| compound | case | functional | remark | shortest Cu–Cu bond [Å] | max. Cu-Cu bond distance [Å] | bond length between surface Cu and adsorbate N [Å] |
|---|---|---|---|---|---|---|
| bare Cu(111) | surface Cu atom (bonded to 9 Cu, and to N of the adsorbate; 0.2 Å above the adsorbate-free surface's top heavy atom; one of 3 alike) beside reacted Sn(NMe2)4 (split into C6H18N3Sn (on Cu) and C2H6N (on Cu)), coverage 0.67 per nm² | r2SCAN+rVV10 | other products may be lower | 2.52 | 2.62 | 2.02 |